Task: estimate the r2SCAN+rVV10 result for a single H adatom on Ir(100).
Answer: closest Ir separation at the energetically most favourable adsorption site 1.79 angstrom, h_ad at the global-minimum site (zero at the clean surface's outermost atom) 1.19 angstrom, Bader charge at the lowest-energy site -0.15 e and Hirshfeld spin moment (absolute value) of the adsorbed atom at its global-minimum adsorption site 0.00 Bohr magnetons